First-principles data

NaGa2 (P4/nmm)
functional: DFT-PBE
formation enthalpy: -0.1 eV per atom